compound & space group & system & expt. & method & remark & enthalpy of formation [eV per atom] \\
\hline
ordered Ta$_{0.5}$Nb$_{0.5}$P & Pmc2$_{1}$ & - & - & revPBE & doubtful: it includes the strain energy of another functional's geometry & -0.23 \\
In3PAsSb & P3m1 & - & - & PET-OMat-S (machine-learned potential) & - & -0.15 \\
Ge1 Ru1 & P6$_{3}$/mmc & started as wurtzite & - & r²SCAN & - & 0.21 \\
Si6 Ta2 Ti1 & C222 & - & - & MACE-MPA-0 (machine-learned potential) & - & -0.51 \\
HfTiGe2 & Pmma & - & - & GGA-PBE & doubtful: it includes the strain energy of another functional's geometry & -0.44 \\
BaPbO2S & P4/mmm & - & - & GGA-PBE & - & -1.24 \\
Fe1 Pd1 Pt1 & P3m1 & - & - & GGA-PBE & not the ground state & -0.12 \\
Ta4NbW3C4 & Pm & - & - & r²SCAN+rVV10 & doubtful: it includes the strain energy of another functional's geometry & -0.46 \\
N5 Sc4 Y1 & R-3m & - & - & GGA-PBE & doubtful: it includes the strain energy of another functional's geometry & -1.86 \\
Ca2 Mn3 O8 & C2/m & - & - & GGA-PBEsol & - & -2.29 \\
La1 Mg2 & Immm & - & - & GGA-PBE & - & -0.07 \\
Co1 Fe5 Se6 & P-3m1 & - & - & GGA-PBE & - & -0.09 \\
Se3 Sn1 Te1 Zr1 & P2$_{1}$/m & - & - & MS2 & doubtful: it includes the strain energy of another functional's geometry & -0.80 \\
Pd2Si & P63/mmc & - & Pd2Si (P-62m): formation enthalpy = -240 kJ/mol (298 K) & r²SCAN+rVV10 & doubtful: it includes the strain energy of another functional's geometry & -0.50 \\
LuTe & P63/mmc & - & - & GGA-PBE & doubtful & -1.12 \\
Ag1 Ge2 La2 Pt1 & P-6m2 & - & - & LAK & doubtful: it includes the strain energy of another functional's geometry & -0.85 \\
Ag2 Ni1 O6 Si2 & Fdd2 & - & - & PBE+U & - & -2.02 \\
C4 Ge4 Si7 Sn1 & P3m1 & - & - & r²SCAN & doubtful: it includes the strain energy of another functional's geometry & 0.31 \\
Fe2 Mn3 Ni3 & Pmmm & - & - & GGA-PBEsol & doubtful & -0.02 \\
W2Se & P4/nmm & - & - & PBE+D3(BJ) & - & 0.06 \\
B1 C1 Li1 & P6$_{3}$/mmc & - & - & GGA-PBE & - & -0.43 \\
O4 Rh1 Sn1 Sr1 & I4mm & - & - & MACE-MPA-0 (machine-learned potential) & - & -1.54 \\
Pt1 Si4 Ta3 & Pm & - & - & r²SCAN & doubtful: it includes the strain energy of another functional's geometry & -0.32 \\
Al4 Ni3 Rh1 & P4/mmm & - & - & AM05 & doubtful: it includes the strain energy of another functional's geometry & -0.75 \\